DFT results

compound  symmetry  functional  remark  result
P63/mmc YSF(0001) on Pnma BiCuS2(100)  -  r²SCAN+rVV10 with HSE06 band edges  -  barrier height for holes going from YSF to BiCuS2 -1.01 eV; barrier height for electrons going from BiCuS2 to YSF 1.32 eV
NiS (10-11) (R3m)/ZnPtF6 (11-20) (R-3) stack, fit 2  -  r²SCAN+rVV10  -  shortest interatomic distance across the interface 2.02 Å; dipole potential step across the interface -1.47 eV
Cmcm CaSO4(010) on I41/a HfGeO4(001)  -  r²SCAN+rVV10  -  work of separation (WoS) 0.703 J/m²; shortest interatomic distance across the interface 2.50 Å; dipole potential step across the interface -0.520 eV
AuSn4 (010) (Ccce)/AgInTe2 (001) (I-42d)  -  r²SCAN+rVV10 with HSE06 band edges  this method failed a lab check: a barrier's change between two metals on one substrate  Schottky barrier Φ_n 0.510 eV; Schottky barrier Φ_p 0.287 eV
Nb (100) (Im-3m)/SnO (001) (P4/nmm) stack  -  r²SCAN+rVV10  this method failed a lab check: work of separation  work of separation (WoS) 1.23 J/m²
YScO3 (001) (Pnma)/Si (100) (Fd-3m) stack, fit 3  -  r²SCAN+rVV10  -  work of separation (WoS) 1.42 J/m²; shortest interatomic distance across the interface 1.73 Å; dipole potential step across the interface -2.51 eV
Im-3m Mo(110) on P213 CoSi(110)  -  r²SCAN+rVV10  -  work of separation (WoS) 4.43 J/m²; shortest interatomic distance across the interface 2.46 Å; ΔΦ (Mo relative to CoSi) -0.284 eV
FePd (001) (P4/mmm)/Ba3P2O8 (01-15) (R-3m) stack  -  r²SCAN+rVV10  this method failed a lab check: work of separation  work of separation (WoS) 1.23 J/m²
Fm-3m Ca(100) on Fd-3m C(100)  -  r²SCAN+rVV10  -  shortest interatomic distance across the interface 2.40 Å
CoSi (100) (P213)/KCl (100) (Fm-3m), fit 2  -  r²SCAN+rVV10 with HSE06 band edges  this method failed a lab check: a barrier's change between two metals on one substrate  Schottky barrier Φ_n 2.64 eV; Schottky barrier Φ_p 3.95 eV
MoSi2-type Al2Fe  #139  r²SCAN  -  compression modulus 126 GPa
Co2MnGe (111) (Fm-3m)/AgScSe2 (0001) (P-3m1)  -  r²SCAN+rVV10 with HSE06 band edges  this method failed a lab check: a barrier's change between two metals on one substrate  Schottky barrier Φ_n 0.376 eV; Schottky barrier Φ_p 0.975 eV